{"formula": "HfNb9", "sg": "P4/mmm", "xc": "MACE-MPA-0 (machine-learned potential)", "remark": "without LO-TO splitting", "maximum zone-center phonon frequency (no LO-TO splitting) [cm^-1]": 209}
{"formula": "MnFe2Pt2Co5", "sg": "P4/mmm", "xc": "MACE-MPA-0 (machine-learned potential)", "remark": "without LO-TO splitting", "maximum zone-center phonon frequency (no LO-TO splitting) [cm^-1]": 232}
{"formula": "Ca2Co3PdGe2P2", "sg": "C2", "xc": "PET-OMat-S (machine-learned potential)", "remark": "without LO-TO splitting", "maximum zone-center phonon frequency (no LO-TO splitting) [cm^-1]": 362}
{"formula": "Fe-Au-Co-Ni compound Fe3Au5CoNi", "sg": "#6", "xc": "EAM (force field)", "remark": "without LO-TO splitting", "maximum zone-center phonon frequency (no LO-TO splitting) [cm^-1]": 204}
{"formula": "Sb2B2PAs3", "sg": "#8", "xc": "PET-OMat-S (machine-learned potential)", "remark": "without LO-TO splitting", "maximum zone-center phonon frequency (no LO-TO splitting) [cm^-1]": 721}
{"formula": "TiNb3C2P2", "sg": "#156", "xc": "MACE-MPA-0 (machine-learned potential)", "remark": "without LO-TO splitting", "maximum zone-center phonon frequency (no LO-TO splitting) [cm^-1]": 537}
{"formula": "Ir-Ag-Co-Cu compound IrAgCoCu", "sg": "#156", "xc": "SevenNet-l3i5 (machine-learned potential)", "remark": "without LO-TO splitting", "maximum zone-center phonon frequency (no LO-TO splitting) [cm^-1]": 285}
{"formula": "Mo-Ni compound Mo8Ni", "sg": "#139", "xc": "MACE-MPA-0 (machine-learned potential)", "remark": "without LO-TO splitting", "maximum zone-center phonon frequency (no LO-TO splitting) [cm^-1]": 211}